DFT results

Crystal & Case & Method & Remark & Result \\
\hline
amorphous SiBCN with 8% H (modelled as Si28B24N54C8H10) & one CO molecule & r²SCAN on r²SCAN+rVV10 geometries & not checked against measurements; the glass is a bond-switching model; for the intact gas, which may also react with the glass; may be too low, as a cell with no path isn't counted; in some cells counted from a lower form of the glass & migration barrier from the lowest-energy site to the highest saddle point on the most favorable path through the glass, median across 4 simulation cells 1.50 eV \\
HfO$_{2}$ in non-crystalline form & one Ne atom, at one cell's bottleneck, centred 1.56 Å from the nearest atom of the undisturbed glass, closest contact Ne to O 2.21 Å & rev-vdW-DF2 on r²SCAN+rVV10 geometries & not checked against measurements; a learned potential made the glass; bonds of the glass change; the gas only turns or shifts at the saddle; a structure isn't fully relaxed & diffusion activation energy E$_{D}$ (maximum along the most favourable pathway through the glass, measured from the most stable site) 2.20 eV \\
Si$_{46}$N$_{32}$C$_{26}$H$_{28}$ model of a-SiCN:H at 21 at% H & one Ne atom & r²SCAN on r²SCAN+rVV10 geometries & not checked against measurements; the glass is a bond-switching model; in some cells the top is approximate, as no saddle converged, or counted from a lower form of the glass & migration barrier from the lowest-energy site to the highest saddle point on the most favorable path through the glass, median across 5 simulation cells 1.10 eV \\